* Mo2Y2O7 [I41/a, tetragonal]: r2SCAN+U enthalpy of formation -2.96 eV/atom